Computed values

crystal & symmetry & case & theory & remark & result \\
\hline
O vacancy with 2 added H atoms near the amorphous Al$_{2}$O$_{3}$/amorphous InGaZnO$_{4}$ interface & - & 1.2 Å from interface 1 on the amorphous Al$_{2}$O$_{3}$ side & HISS & one site in one model; includes a wider rearrangement of the stack; a lower structure may be missing; the passivant doesn't stay bonded at the defect; an unsure charge correction; not checked against measurements & energy released on binding 2 free H atoms, for E$_{F}$ = E$_{VBM}$ of amorphous InGaZnO$_{4}$ 11.06 eV; total binding energy with respect to 2 isolated H atoms (positive = stable), Fermi level at the middle of the a-InGaZnO$_{4}$ band gap 7.51 eV \\
[Fe(CH$_{4}$N$_{2}$S)(H$_{2}$O)$_{5}$]3+ cation in aqueous media & - & octahedral, sextet, ligand bound by 1 S; ligand, in any protonation state: thiourea & ωB97M-V/SMD//B3LYP-D4 with no outer waters & - & energy of the highest occupied molecular orbital -10.235 eV; ε$_{LUMO}$ (orbital may be diffuse) -2.581 eV; continuum solvation energy -1766.7 kJ/mol; dipole moment about the center of mass 11.15 D \\
monoclinic zirconium(IV) oxide & - & point defect S$_\text{O}$, at the O site with 3 Zr neighbors (average distance 2.09 Å), spin moment 1 μB in the +1 charge state and 0 μB in the 0 charge state & HSE06 & it has rearranged away from the named sites; one charge is never the lowest (negative U); such energies were too low in their lab check & classical (Franck-Condon) emission energy for radiative electron capture at charge +1 2.24 eV; E$_{opt}$ (vertical), electron photoionization to the conduction band from charge 0 4.72 eV \\
bare anatase TiO$_{2}$(101) & - & etch step Cl2(g) → Cl (on 1 O) + Cl (on 1 Ti) (Cl2 breaking its Cl-Cl bond), cell area 1.16 nm² & transition-state theory on RPBE//r²SCAN+rVV10 & not checked against measurements & log10 of the rate per vacant site in s⁻¹ for barrier crossing from the gas phase, 1 Torr and 25 °C -19.2; log10 of the rate per vacant site in s⁻¹ for barrier crossing from the gas phase, 1 Torr and 250 °C -10.0; log10 of the rate per vacant site in s⁻¹ for barrier crossing from the gas phase, 1 Torr and 600 °C -4.9 \\
fluorine adatom on the (111) surface of copper & - & - & rev-vdW-DF2 & this method missed its lab check on binding energies & ΔG$_{ads}$ (harmonic approximation, 200 °C, 10 Pa) -3.07 eV; ΔG$_{ads}$ (harmonic approximation, 300 °C, 10 Pa) -2.86 eV; ΔG$_{ads}$ (harmonic approximation, 400 °C, 10 Pa) -2.66 eV \\
reaction SiOCH(CH2N(CH3)2)(CH3)* → dmap* + Si* on Si-terminated NiSi2(111) & - & dmap: 1-dimethylamino-2-propoxide & RPBE//rev-vdW-DF2 & not checked against measurements & energy change of the surface reaction, each species adsorbed on its own -0.76 eV \\
H-terminated Si(111) (one H per surface Si atom) & - & band of the Si-H stretch of SiH bonded to three Si (5 modes per cell) at the reacting site before the step Si-H* + Hf(NEtMe)4 → Si-Hf(NEtMe)3* + HNEtMe, simulation cell of 1.2 nm² & r²SCAN+rVV10 & - & average length of the bonds undergoing the stretching vibration 1.495 Å; axial component of the bond's Cartesian interatomic force constant 15.9 eV/Å² \\
the gas-phase dissociation HfOBr⁻ → HfO + Br⁻ & - & - & ωB97M-V//ωB97X-D3(BJ) & not checked against measurements & dissociation energy at 0 K 2.23 eV \\
diplatinum silicide & I4/mmm & point defect V$_\text{Si}$ & LAK + defect scattering theory & not checked against measurements; spin-orbit coupling would change it & direction-averaged residual resistivity per atomic percent in the dilute limit 5.45 μΩ cm per at.% \\
H segregant at the coincidence interface between Mo(110) and β-Si$_{3}$N$_{4}$(0001) & - & Γ = 1/1.05 atoms/nm², 15:2 interface supercell, twisted by 19.5°, Si$_{3}$N$_{4}$ lattice strained 3.6% and 1.5% & PBEsol & the same calculation in r2SCAN missed its lab check; an idealized interface, with no sites tried inside the Si3N4; the fracture surfaces are metastable & Rice-Wang change in cleavage work per impurity atom (negative when embrittling), impurity left on the Mo side of the cleaved interface -0.32 eV \\
the aqueous cleavage of the Si-H bond of Si(SiH3)2(OH)-H (a cluster model of silicon) by water & - & 3 further explicit waters, in pure water, associative path & LC-ωPBE-D3(BJ)/SMD//B3LYP-D4 & this method missed its lab check & Gibbs free energy barrier at 25 °C (largest rise from the reactants or any preceding minimum) 100.5 kJ/mol; decadic logarithm of the Eyring–Polanyi rate per bond in s⁻¹ at 25 °C in neat water -4.8 \\
polar tetragonal (P4mm) PbTiO$_{3}$(001) slab between the (001) faces of two short-circuited platinum electrodes & - & 17 cation planes thick, ending in PbO, at -1% biaxial strain, fcc Pt strained to fit the film, abrupt single-domain model, at the interface that the polarization points away from & r²SCAN+rVV10 & not checked against measurements & interface distance d from the film's terminal cations to the electrode's first atomic layer 2.62 Å; intralayer buckling of the electrode's 1st layer 0.30 Å; areal charge density σ of the nearer electrode half from Bader analysis 0.92 e/nm²; ⟨q$_{Bader}$⟩ of the film's outermost O atoms -1.04 e; maximum height of the film's O atoms above its outermost cation plane 0.50 Å \\
polar orthorhombic (Pca21) ZrO2 with Lu on 6.25% of the cation sites and compensating vacancies on 1.56% of the O sites & - & stress-free, one quasi-random Zr30Lu2O63 cell, single domain, axis 1 the long one and 3 along the polarization as counted from fluorite & r2SCAN & not checked against measurements & elastic constant C$_{44}$ 80 GPa; elastic constant C$_{55}$ 74 GPa; elastic constant C$_{66}$ 108 GPa \\
wurtzite aluminium nitride & P6$_{3}$mc & point defect La$_\text{Al}$, charge state 0, orientational average & HSE06 (partly with r²SCAN force constants) + T-matrix and Boltzmann transport & the same calculation in r2SCAN missed its lab check; from a small supercell, whose images affect the defect strongly & κ$_{lat}$(300 K) at a defect concentration of 1×10¹⁷ cm⁻³ 336 W/(m K); lattice component of the thermal conductivity at 300 K with 1 × 10¹⁸ defects per cm³ 314 W/(m K); k$_{L}$ (300 K, defect conc. 1e19 cm⁻³) 241 W/(m K); lattice thermal conductivity κ$_{L}$ (300 K, 1e20 defects/cm³) 107 W/(m K); lattice thermal conductivity κ$_{L}$ (300 K, 1e21 defects/cm³) 27.4 W/(m K) \\
H loss from cyclo[CCHCH$_{2}$CHCHCHCH$_{2}$CH]* to the surface, giving cyclo[CCCH$_{2}$CHCHCHCH$_{2}$CH]* + H*, on Rh(111) & - & - & optB88-vdW//rev-vdW-DF2 & not checked against measurements & energy change of the surface reaction, each species adsorbed on its own -0.06 eV \\
wurtzite Zn0.67Mg0.33O with Ti on 2.08% of the cation sites and compensating vacancies on 2.08% of the cation sites & - & stress-free, one quasi-random Zn30Mg16TiO48 cell & r²SCAN+rVV10 & - & mean BEC of Zn perpendicular to c 2.02 e; average Born effective charge of Zn along the c axis 2.06 e; mean BEC of Mg perpendicular to c 1.90 e; average Born effective charge of Mg along the c axis 1.98 e; mean BEC of Ti perpendicular to c 3.49 e; average Born effective charge of Ti along the c axis 3.94 e \\